DFT results

compound & symmetry & system & method & remark & result \\
\hline
clean GaAs(110) surface after uptake of 17.7 Cl atoms/nm² & - & reaction HCl(g) → Cl(surface) + 1/2 H2(g), simulation cell with a 1.35 nm² cross-section parallel to the surface & r2SCAN+rVV10 & this method missed its lab check on metals; a rebuilt layer, which a real surface needn't reach & average ΔE of reaction over the coverage range from zero to the present coverage -0.54 eV \\
P(CH3)2(ads) → PCH3(ads) + CH3(ads) on Al-terminated theta-CuAl2(001) & - & - & harmonic transition-state theory on RPBE//rev-vdW-DF2 & - & log10(kf/s⁻¹) at 200 °C -2.0; log10(kf/s⁻¹) at 300 °C 0.7; log10(kf/s⁻¹) at 400 °C 2.6; base-10 logarithm of the per-site reverse rate constant in s⁻¹ at 300 °C and unit coverages -4.9 \\
hexafluorobutadiene adsorbed on bare Ti(0001) & - & intact molecule, surface coverage 0.84 nm^-2 & r2SCAN+rVV10 & the slab's magnetism is unchecked; the slab's magnetism is probably much exaggerated; at best metastable, as a reacted form is lower in r2SCAN+rVV10 & distortion energy of the surface on adsorption 0.03 eV; ΔE_def of the adsorbate 0.03 eV; interaction energy of the strained adsorbate and surface in the distortion/interaction analysis -0.56 eV; ΔEc,nl on adsorption (nonlocal dispersion term) -0.35 eV \\
As dangling bond (backed by one Al, one Ga and one In) with added F near the interface of Al2O3 on As-terminated In0.5Ga0.5As(001) & - & 0.8 Å deep in In0.5Ga0.5As, measured from interface 2, its As-terminated (001) bottom face adjoining Al2O3 & r²SCAN & one site in one model; shallow levels aren't counted; a lower structure may be missing; the passivant doesn't stay bonded at the defect; the defect moves or rebonds away from this site & thermodynamically stable charge state for EF at the In0.5Ga0.5As valence band maximum -1 e; q(EF = E_CBM), In0.5Ga0.5As -2 e \\
amorphous In-Ga-Zn oxide (In:Ga:Zn = 4:2:3) & - & Ga atom (neighbours O at 1.80, 1.83, 1.87 and 1.91 Å; nearest metal In at 2.93 Å), defect-free, quenched sample 6 & HSE06 ΔSCF on r2SCAN geometries & not checked against measurements; a learned potential made the glass & Ga 2p BE shift vs. mean Ga BE of the defect-free film 0.10 eV \\
a 2-atom Sb cluster on bare cubic TaN(100), distorted & - & lowest flat-lying form & GGA-PBEsol & a soft, vacancy-free slab, unlike the real crystal & minimum Sb–Sb distance within the cluster 2.85 Å; shortest distance to a surface Ta atom 2.92 Å; Bader charge transfer from the cluster to the support (positive when the cluster loses electrons) -0.69 e; μ_spin(cluster), Hirshfeld 0.0 Bohr magnetons; metal–support adhesion energy of the whole cluster, with the free cluster held in its adsorbed shape (positive if bound) 4.21 eV \\
first intermediate in the aqueous cleavage of the Si-Si bond of SiH2(OH)-Si(SiH3)(GeH3)2 (a cluster model of SiGe) by HF & - & 3 further explicit waters, etchant at 1 mol/L, associative path; at this point: adduct & ωB97M-V/SMD//B3LYP-D4 & - & Si-Si WBO (bond to leaving group) 0.89; q_IAO(central Si) 1.00 e; IAO charge q(Si) of the leaving atom -0.15 e; Si-F Wiberg bond order (new bond) 0.36 \\
amorphous In-Zn oxide (In:Zn = 1:3) & - & O atom (bonded to 2 In and 2 Zn; 3.39 Å from the defect) at an O vacancy holding one H (charge -1; as H on metal; the missing O was bonded to 4 Zn; nearest metals Zn at 1.3 Å, Zn at 1.7 Å, Zn at 1.7 Å, Zn at 2.8 Å and In at 3.3 Å) & HSE06 on r2SCAN geometries & such values missed their lab check; a learned potential made the glass; it may ionize in a larger cell; metals trap two of the electrons, and in HSE06 such forms are almost never as stable as charge +1; includes a lasting rearrangement of the glass & C_Q (e²qQ/h) of ¹⁷O -1.48 MHz \\
amorphous indium gallium zinc oxide with an atomic ratio of In:Ga:Zn = 1:1:4 & - & Zn atom (bonded to 3 O; to 4 O without the defect; 1.70 Å from the defect) at an O vacancy (charge 0; the missing O was bonded to 1 Ga and 2 Zn; nearest metals Ga at 1.5 Å, Zn at 1.7 Å, Zn at 1.7 Å, Zn at 3.4 Å and Zn at 3.4 Å) & LAK on r2SCAN geometries & such values missed their lab check; a learned potential made the glass & C_Q (e²qQ/h) of ⁶⁷Zn -20.2 MHz \\
AlAu2Hf3 & Fd-3m, cubic & at the r2SCAN equilibrium geometry & LAK & - & Fermi velocity averaged over the Fermi surface 2.48 ×10⁵ m/s \\
Pt_Rh in Rh(110) (site depth 4.0 Å) & - & - & RPBE on rescaled rev-vdW-DF2 geometries & the same calculation in rev-vdW-DF2 missed its lab check on pure metals & substitution energy E_sub (Pt on the Rh site, elemental solid reference states) -0.05 eV; energy of the impurity at this site relative to the same kind of site 5.2 Å deep (negative means more stable here) 0.00 eV \\
low-density amorphous InGaZnO4 (5.24 g/cm³) & - & O atom (bonded to 2 In, 1 Ga and 1 Zn; 3.66 Å from the defect) at an O vacancy (charge +2; the missing O was bonded to 2 In and 1 Ga; nearest metals In at 2.4 Å, Ga at 2.5 Å, In at 2.6 Å, Ga at 3.2 Å and In at 3.4 Å) & r²SCAN & such values missed their lab check; a learned potential made the glass & C_Q (e²qQ/h) of ¹⁷O -4.24 MHz; electric-field-gradient (EFG) asymmetry η 0.50 \\
polar o-phase (Pca21) ZrO2 (101) film with 12 layers of metal ions and vacuum on both sides & - & polar axis [001], positive face: F⁻ added, negative face: O → F, 1 each per 37 Å² & one-shot HSE06 on r2SCAN+rVV10 orbitals and geometries & not checked against measurements & surface energy per unit area (mean of both faces, relative to the crystal and free HF and H2O at 0 K) 0.93 J m⁻²; relative energy ΔE with the bulk m-phase (P21/c) and isolated HF and H2O at 0 K as reference states 241.0 meV per cation; parent-crystal ΔE vs. bulk monoclinic (P21/c) 62.4 meV per cation \\
isolated Ca atom on defective free-standing ML 1H-TaS2 (one V_S, upper S sublayer) & - & adsorbed from below & rev-vdW-DF2 & - & Bader effective charge of Ca, positive for electron loss 1.46 e; atomic moment of calcium by Hirshfeld analysis 0.00 Bohr magnetons; total magnetisation 0 Bohr magnetons; shortest Ca–S distance d_min 2.59 Å; shortest Ca–Ta distance d_min 3.55 Å \\
a-SiO2/a-InGaZnO4 stack & - & Zn atom (bonded to 4 O at 1.86 to 2.17 Å; 4.3 Å from the defect's centre; 1.3 Å into the amorphous InGaZnO4 from the interface) at an O vacancy with added H (charge +3; 1.2 Å into the amorphous InGaZnO4 from the interface) in a stack & r2SCAN ΔSCF on HSE06 geometries & atoms' shifts narrowly missed their lab check; one small model of the interface; includes a wider rearrangement of the stack; atoms move off their sites; the passivant doesn't stay bonded at the defect & Zn 2p BE shift (reference: mean peak position inside the amorphous InGaZnO4, defect absent) 1.04 eV \\
free-standing α-Ga2O3 in the corundum structure (R-3c, (01-12) slab, thickness = 7 cation layers) & - & Miller indices referred to a 5.0 × 5.0 × 13.4 Å cell, clean surface & r2SCAN+rVV10 & not checked against measurements & ⟨M–O⟩ bond length of 3-coordinated O at the lower-vacuum-level termination 1.94 Å; mean Bader partial charge of O with cation coordination number 3 at the lower-vacuum-level termination -1.26 e; ⟨M–O⟩ bond length of 4-coordinated O at the lower-vacuum-level termination 2.02 Å; mean Bader partial charge of O with cation coordination number 4 at the lower-vacuum-level termination -1.29 e \\
the gas-phase dissociative electron attachment e⁻ + HfF3(NH3) → HfF2(NH3)⁻ (as loosely held pieces) + F & - & - & ωB97M-V//ωB97X-D3(BJ) & not checked against measurements & minimum energy thermochemically required for the reaction at 0 K 6.45 eV \\
uncovered (111) face of CoSi2 with a terminal silicon–cobalt–silicon trilayer & - & C atom (bonded to H and 2 C, and to Si of the surface) of intact adsorbed acetylacetone (enol), 0.91 nm⁻² coverage & PBEsol ΔSCF on r2SCAN+rVV10 geometries & its lab check passed, but had no case like this & BE(C 1s) relative to the Fermi edge with single-line experimental calibration 284.56 eV \\
amorphous HfO2 with 6.7 OH/nm² & - & reaction O-H* + Hf(NEtMe)4 → O-Hf(NEtMe)3* + HNEtMe (Hf(NEtMe)4 = tetrakis(ethylmethylamido)hafnium) at a full inhibitor layer of (dimethylamino)trimethylsilane (bound by SiMe3(NMe2) + H* → SiC3H9* + C2H7N; 2.5 per nm²), less one molecule per cell,, cell footprint 1.19 nm² & r2SCAN+rVV10 & one patch of a glass that a learned potential made & d(H–N) of the reacting pair at the TS 1.45 Å; reacting Hf-O distance at the transition state (shorter of two) 2.16 Å; longer of the two reacting Hf-O distances at the TS 3.49 Å; d(O–H) of the reacting pair at the TS 1.15 Å; d(Hf–N) of the reacting pair at the TS 2.25 Å \\
low quartz (SiO2) & - & O-site P, ground-state configuration in each charge state & DD-r2SCAN & not checked against measurements & lowest principal value of the force dipole tensor at defect charge q = -1, Fermi level at the top of the valence band (positive when it dilates the crystal) 2.0 eV; elastic dipole P_mid (intermediate eigenvalue, positive for outward expansion of the crystal), charge -1, EF = VBM 5.7 eV; highest principal component of the elastic dipole tensor, P_max (charge state -1, Fermi level at the valence band maximum, positive for expansion of the host) 12.9 eV \\
the reaction CCHCHCHC* → CCHCHCC* + H* on Al/Ni-terminated NiAl(110) & - & - & r2SCAN+rVV10//rev-vdW-DF2 & the same calculation in rev-vdW-DF2 missed its lab check; a much lower path may exist & transition-state energy relative to the adsorbed reactant 2.03 eV \\
β-Si3N4(0001) termination carrying 6.0 NH2 + 6.0 NH per nm² & - & C atom (bonded to O and 2 C, and to N of the surface) of intact adsorbed hexafluoroacetylacetone (enol), 0.67 nm⁻² coverage & PBEsol ΔSCF on r2SCAN+rVV10 geometries & not checked against measurements; at best metastable, as a reacted form is lower & BE(C 1s) minus that of C bonded to O and 2 C in H(hfac) gas with non-H neighbors at 1.31, 1.36 and 1.52 Å -2.33 eV \\
adsorbed cyclic C(CH2)CHCHCHCH on the Al3Sc(111) surface exposing both Al and Sc & - & - & RPBE//rev-vdW-DF2 & the same calculation in rev-vdW-DF2 missed its lab check & adsorption energy E_ads (negative = bound) -1.20 eV; formation energy referenced to gas-phase CH4 and H2 7.23 eV \\
gas-phase reaction Co(tmeda)Cl2 → Co(tmeda)Cl + Cl & - & tmeda: tetramethylethylenediamine & r2SCAN+rVV10//PBE0-D3(BJ) & not checked against measurements & enthalpy change for the reaction at 298 K 411.7 kJ/mol \\